DFT results

## Pt3Au2 [P-3m1]
r2SCAN results
density of states N(E) averaged over approximately E_F ± 0.2 eV: 0.887 states/eV per atom